First-principles data

* adsorbed HfCl₄ on unpassivated Ge(100) with a p(2×2) buckled-dimer reconstruction, intact molecule, surface coverage 0.78 nm^-2: r²SCAN+rVV10 length of the shortest adsorbate-to-surface Hf-Ge bond 2.72 Å, length of the shortest adsorbate-to-surface Cl-Ge bond 2.52 Å, maximum change in Hf–Cl bond length upon adsorption 0.175 Å